Computed values

1. TaWNi$_{6}$ (#187): DFT (r2SCAN) heat of formation -0.2 eV atom⁻¹